{"compound": "CaAu2Al intermetallic", "space_group": "Pnma", "method": "DFT (r2SCAN)", "reflectivity for light of wavelength 450 nm [%]": 59, "reflectivity for light of wavelength 550 nm [%]": 58, "reflectivity for light of wavelength 633 nm [%]": 60, "reflectivity for light of wavelength 650 nm [%]": 61}
{"compound": "YRh2Pt3 intermetallic", "space_group": "Cmmm", "method": "DFT (r2SCAN)", "reflectivity for light of wavelength 450 nm [%]": 60, "reflectivity for light of wavelength 550 nm [%]": 64, "reflectivity for light of wavelength 633 nm [%]": 68, "reflectivity for light of wavelength 650 nm [%]": 69}
{"compound": "Ni2SbSe2", "space_group": "P6_3/mmc", "method": "r2SCAN+rVV10", "reflectivity for light of wavelength 450 nm [%]": 54, "reflectivity for light of wavelength 550 nm [%]": 48, "reflectivity for light of wavelength 633 nm [%]": 51, "reflectivity for light of wavelength 650 nm [%]": 50}
{"compound": "MoNi6Ga intermetallic", "space_group": "P4/mmm", "method": "DFT (r2SCAN)", "reflectivity for light of wavelength 450 nm [%]": 64, "reflectivity for light of wavelength 550 nm [%]": 67, "reflectivity for light of wavelength 633 nm [%]": 66, "reflectivity for light of wavelength 650 nm [%]": 68}
{"compound": "LaY5Au6 intermetallic", "space_group": "Cmmm", "method": "DFT (r2SCAN)", "reflectivity for light of wavelength 450 nm [%]": 44, "reflectivity for light of wavelength 550 nm [%]": 43, "reflectivity for light of wavelength 633 nm [%]": 50, "reflectivity for light of wavelength 650 nm [%]": 52}
{"compound": "Nb10C7", "space_group": "C2/m", "method": "DFT (r2SCAN)", "reflectivity for light of wavelength 450 nm [%]": 52, "reflectivity for light of wavelength 550 nm [%]": 53, "reflectivity for light of wavelength 633 nm [%]": 52, "reflectivity for light of wavelength 650 nm [%]": 53}
{"compound": "β-Sn", "space_group": "I41/amd", "method": "DFT (r2SCAN)", "reflectivity for light of wavelength 450 nm [%]": 86, "reflectivity for light of wavelength 550 nm [%]": 85, "reflectivity for light of wavelength 633 nm [%]": 83, "reflectivity for light of wavelength 650 nm [%]": 82}
{"compound": "WNiIr2 intermetallic", "space_group": "I4/mmm", "method": "DFT (r2SCAN)", "reflectivity for light of wavelength 450 nm [%]": 59, "reflectivity for light of wavelength 550 nm [%]": 54, "reflectivity for light of wavelength 633 nm [%]": 56, "reflectivity for light of wavelength 650 nm [%]": 56}
{"compound": "vanadium nickel germanide (V6NiGe)", "space_group": "Pm-3", "method": "DFT (r2SCAN)", "reflectivity for light of wavelength 450 nm [%]": 59, "reflectivity for light of wavelength 550 nm [%]": 65, "reflectivity for light of wavelength 633 nm [%]": 68, "reflectivity for light of wavelength 650 nm [%]": 68}
{"compound": "Ti6Bi2N", "space_group": "P-3m1", "method": "DFT (r2SCAN)", "reflectivity for light of wavelength 450 nm [%]": 43, "reflectivity for light of wavelength 550 nm [%]": 49, "reflectivity for light of wavelength 633 nm [%]": 51, "reflectivity for light of wavelength 650 nm [%]": 51}
{"compound": "Ca2Au3Ga6 intermetallic", "space_group": "P-62m", "method": "DFT (r2SCAN)", "reflectivity for light of wavelength 450 nm [%]": 56, "reflectivity for light of wavelength 550 nm [%]": 57, "reflectivity for light of wavelength 633 nm [%]": 62, "reflectivity for light of wavelength 650 nm [%]": 62}
{"compound": "calcium lanthanum indium nitride (Ca2LaInN)", "space_group": "P4/mmm", "method": "r2SCAN+rVV10", "reflectivity for light of wavelength 450 nm [%]": 39, "reflectivity for light of wavelength 550 nm [%]": 37, "reflectivity for light of wavelength 633 nm [%]": 35, "reflectivity for light of wavelength 650 nm [%]": 35}
{"compound": "rhodium ruthenium telluride (RhRuTe6)", "space_group": "P-1", "method": "r2SCAN+rVV10", "reflectivity for light of wavelength 450 nm [%]": 56, "reflectivity for light of wavelength 550 nm [%]": 54, "reflectivity for light of wavelength 633 nm [%]": 52, "reflectivity for light of wavelength 650 nm [%]": 53}
{"compound": "Y6AgS5", "space_group": "C2/m", "method": "DFT (r2SCAN)", "reflectivity for light of wavelength 450 nm [%]": 46, "reflectivity for light of wavelength 550 nm [%]": 62, "reflectivity for light of wavelength 633 nm [%]": 67, "reflectivity for light of wavelength 650 nm [%]": 68}
{"compound": "iridium tin antimonide (Ir2SnSb)", "space_group": "Pmc2_1", "method": "DFT (r2SCAN)", "reflectivity for light of wavelength 450 nm [%]": 45, "reflectivity for light of wavelength 550 nm [%]": 50, "reflectivity for light of wavelength 633 nm [%]": 52, "reflectivity for light of wavelength 650 nm [%]": 53}
{"compound": "ZnGa9Al2 intermetallic", "space_group": "P4/mmm", "method": "DFT (r2SCAN)", "reflectivity for light of wavelength 450 nm [%]": 93, "reflectivity for light of wavelength 550 nm [%]": 92, "reflectivity for light of wavelength 633 nm [%]": 91, "reflectivity for light of wavelength 650 nm [%]": 91}
{"compound": "Mg2Ir2AgZn5 intermetallic", "space_group": "P4/mbm", "method": "DFT (r2SCAN)", "reflectivity for light of wavelength 450 nm [%]": 48, "reflectivity for light of wavelength 550 nm [%]": 56, "reflectivity for light of wavelength 633 nm [%]": 62, "reflectivity for light of wavelength 650 nm [%]": 62}
{"compound": "Ni3In2Sn intermetallic", "space_group": "P6/mmm", "method": "DFT (r2SCAN)", "reflectivity for light of wavelength 450 nm [%]": 40, "reflectivity for light of wavelength 550 nm [%]": 50, "reflectivity for light of wavelength 633 nm [%]": 63, "reflectivity for light of wavelength 650 nm [%]": 63}
{"compound": "ZrRhIn2 intermetallic", "space_group": "Cmcm", "method": "DFT (r2SCAN)", "reflectivity for light of wavelength 450 nm [%]": 50, "reflectivity for light of wavelength 550 nm [%]": 59, "reflectivity for light of wavelength 633 nm [%]": 59, "reflectivity for light of wavelength 650 nm [%]": 60}
{"compound": "BaIn2Sn intermetallic", "space_group": "P2_1/m", "method": "DFT (r2SCAN)", "reflectivity for light of wavelength 450 nm [%]": 56, "reflectivity for light of wavelength 550 nm [%]": 54, "reflectivity for light of wavelength 633 nm [%]": 54, "reflectivity for light of wavelength 650 nm [%]": 54}
{"compound": "niobium tin antimonide (Nb6SnSb)", "space_group": "Pm-3", "method": "DFT (r2SCAN)", "reflectivity for light of wavelength 450 nm [%]": 54, "reflectivity for light of wavelength 550 nm [%]": 55, "reflectivity for light of wavelength 633 nm [%]": 56, "reflectivity for light of wavelength 650 nm [%]": 57}
{"compound": "ScZnIn2", "space_group": "Ama2", "method": "DFT (r2SCAN)", "reflectivity for light of wavelength 450 nm [%]": 55, "reflectivity for light of wavelength 550 nm [%]": 66, "reflectivity for light of wavelength 633 nm [%]": 66, "reflectivity for light of wavelength 650 nm [%]": 66}
{"compound": "Hf4CO", "space_group": "I4_1md", "method": "DFT (r2SCAN)", "reflectivity for light of wavelength 450 nm [%]": 40, "reflectivity for light of wavelength 550 nm [%]": 42, "reflectivity for light of wavelength 633 nm [%]": 44, "reflectivity for light of wavelength 650 nm [%]": 45}
{"compound": "SrPd2Bi2 intermetallic", "space_group": "P4/nmm", "method": "r2SCAN+rVV10", "reflectivity for light of wavelength 450 nm [%]": 34, "reflectivity for light of wavelength 550 nm [%]": 39, "reflectivity for light of wavelength 633 nm [%]": 62, "reflectivity for light of wavelength 650 nm [%]": 65}